PBEsol ΔSCF on r²SCAN geometries run on monoclinic ZrO2 in P2_1/c, pair made of a substitutional La impurity at the Zr site and a substitutional Ge impurity at the Zr site, charge -1, atom: Ge with 6 O at 1.83 to 2.04 Å, part of the defect (remark: such values missed their lab check) finished: Ge 2p binding energy minus that of germanium substituting for zirconium in charge state 0 = -0.24 eV
PBEsol ΔSCF on HSE06 geometries run on GeO2 film on the Ge(001) substrate in model 2, Ge atom (bonded to 3 Ge at 2.55 to 2.64 Å; 0.0 Å from the defect's centre; 0.3 Å into the amorphous GeO2 from the interface) at a Ge dangling bond (backed by three Ge) (charge -1; 0.3 Å into the amorphous GeO2 from the interface) in a stack (remark: atoms' shifts narrowly missed their lab check; one small model of the interface; includes this model's interface dipole) finished: binding-energy shift of the Ge 2p photoemission line from its mean position in the defect-free Ge interior = -0.63 eV, initial-state Ge 2p CLS vs. the mean line of the defect-free Ge interior = -0.83 eV, Ge 2p final-state shift, referenced to the mean peak position in the interior of the pristine Ge = 0.20 eV
PBEsol ΔSCF on HSE06 geometries run on Ge(001)–HfO2 interface, Ge atom (bonded to 1 F at 1.82 Å and 3 Ge at 2.42 to 2.58 Å; bonded to the added F; 0.8 Å into the Ge from the interface) at a Ge dangling bond (backed by three Ge) with added F (charge 0; at the interface) in a stack (remark: atoms' shifts narrowly missed their lab check; one small model of the interface) finished: defect-induced shift in the Ge 2p binding energy of the same atom = 0.68 eV, initial-state term of ΔEB(Ge 2p) relative to the same atom in the defect-free model = 0.54 eV, contribution of final-state screening to the germanium 2p XPS shift compared with the same atom without the defect = 0.14 eV
r²SCAN ΔSCF on HSE06 geometries run on Si0.5Ge0.5 biaxially strained to match the underlying Si(001) substrate, Ge atom (bonded to 1 Si at 2.42 Å and 2 Ge at 2.48 to 2.53 Å; 2.0 Å from the defect's centre; 1.8 Å into the Si0.5Ge0.5 from the interface) at a Si vacancy (charge -2; 0.7 Å into the Si0.5Ge0.5 from the interface) in a stack (remark: atoms' shifts narrowly missed their lab check; one small model of the interface; not converged with the cell's size) finished: ΔEB(Ge 2p) with respect to the mean EB inside the Si0.5Ge0.5 without the defect = -1.00 eV
r²SCAN ΔSCF run on alpha-quartz GeO2 in P3121, P on Ge's site next to a vacancy of O, charge -1, atom: Ge with 3 O at 1.77 to 1.79 Å and 1 Ge at 2.48 Å, 1.4 Å from the defect (remark: such values missed their lab check; less sure, as charge may have moved towards the hole) finished: binding-energy shift of the Ge 2p photoemission peak from its position in the defect-free material = -0.78 eV, screening contribution to the Ge 2p binding-energy shift with respect to the pristine crystal = -0.47 eV
PBEsol ΔSCF on HSE06 geometries run on relaxed-Si0.5Ge0.5(001)/SiO2 heterostructure, Ge atom (bonded to 2 Si at 2.45 to 2.46 Å and 1 Ge at 2.53 Å; 0.0 Å from the defect's centre; 0.7 Å into the Si0.5Ge0.5 from the interface) at a Ge dangling bond (backed by two Si and one Ge) (charge -1; 0.7 Å into the Si0.5Ge0.5 from the interface) in a stack (remark: atoms' shifts narrowly missed their lab check; one small model of the interface; the alloy is an ordered stand-in) finished: defect-induced shift in the Ge 2p binding energy of the same atom = -1.26 eV, initial-state term of ΔEB(Ge 2p) relative to the same atom in the defect-free model = -1.15 eV, contribution of final-state screening to the germanium 2p XPS shift compared with the same atom without the defect = -0.11 eV
r²SCAN ΔSCF run on diamond-cubic Ge in Fd-3m, As on Ge's site next to Bi on Ge's site, at the measured lattice, charge 0, atom: Ge with 1 As at 2.44 Å and 3 Ge at 2.45 to 2.46 Å, 2.4 Å from the defect (remark: such values missed their lab check; one k-point can split like atoms by about 0.3 eV) finished: binding-energy shift of the Ge 2p photoemission peak from its position in the defect-free material = 0.05 eV, initial-state contribution to the Ge 2p core-level shift relative to the perfect crystal = 0.10 eV, screening contribution to the Ge 2p binding-energy shift with respect to the pristine crystal = -0.05 eV